crystal & symmetry & case & theory & result \\
\hline
trigonal BaSr₂Ca₄ & P3m1 & - & PBEsol+D3(BJ) & density of states N(E) averaged over approximately EF ± 0.4 eV 1.446 states/eV per atom \\
LaPd₄In₂ & - & (101) slab, about 9 Å thick (on the ordered crystal's own axes), with Sn for the outermost In & r2SCAN meta-GGA & workfunction 4.46 eV \\
rhombohedral ordered MgSe₀.₂₅Te₀.₇₅ & R3m & Bi substituting for Se, 1 in 4 & PBE0-1/3 & calculated E_LUMO − E_HOMO 1.936 eV; net spin magnetic moment per cell 1 μB; largest on-site spin moment 0.340 μB \\
trigonal MgZn₅S₅Se & P3m1 & Te substituting for Se, 1 in 4 & r2SCAN meta-GGA & substitution energy E_sub 1.00 eV \\